DFT results

W2Si [No. 164], using the W2Al cell parameters by r²SCAN+rVV10 → density of states within about 0.2 eV of the Fermi level 0.618 states/eV per atom, mean Fermi velocity 6.432 10⁵ m/s